Calculated properties

Within r²SCAN ΔSCF on r²SCAN+rVV10 geometries, a surface Ru atom (bonded to 9 Ru, and to C of the adsorbate; 0.1 Å above the adsorbate-free surface's top heavy atom) beside intact adsorbed hexafluoroacetylacetone (enol) on bare Ru(0001) (coverage 0.99 per nm²) (remark: its lab check passed, but had no case like this) is found to have a core-level Ru 3d5/2 binding energy (from the Fermi level, calibrated to one measured line) of 279.61 eV, a core-level Ru 3d5/2 binding-energy shift (relative to the substrate's own line) of -0.38 eV, an initial-state part of the Ru 3d5/2 shift (relative to the substrate's own line) of -0.35 eV and a final-state (screening) part of the Ru 3d5/2 shift (relative to the substrate's own line) of -0.03 eV.